Simulation summary

compound, space group, theory, remark, magnetization M [Bohr magnetons per atom]
RbAg2I3, Pnma, r²SCAN+rVV10, -, 0.00
BaCaSb, I4/mmm, r²SCAN+rVV10, -, 0.00
Ag₃Po₂, P2₁/m, r2SCAN meta-GGA, -, 0.00
NaLa₂₃V₇O₄₄(PO₄), P1, HSE06 hybrid DFT, the magnetic order is undecided, 0.17